Calculated properties

| crystal | space group | functional | result |
|---|---|---|---|
| MgFe2P2O8 | P1, no. 1 | r2SCAN+U | mean Bader charge on magnesium atoms 1.78 e; mean Bader charge on iron atoms 1.52 e; mean Bader charge on phosphorus atoms 3.88 e; mean Bader charge on oxygen atoms -1.57 e |
| Co8Mg3Sc | P3m1, no. 156 | r2SCAN meta-GGA | mean Bader charge on scandium atoms 1.49 e; mean Bader charge on magnesium atoms 1.57 e; mean Bader charge on cobalt atoms -0.78 e |
| Cu4Co2La3 | C2/m, no. 12 | r2SCAN meta-GGA | mean Bader charge on lanthanum atoms 1.39 e; mean Bader charge on cobalt atoms -0.67 e; mean Bader charge on copper atoms -0.71 e |
| PdCs5As2 | P63/mmc, no. 194 | r2SCAN+rVV10 | mean Bader charge on cesium atoms 0.66 e; mean Bader charge on palladium atoms -0.62 e; mean Bader charge on arsenic atoms -1.33 e |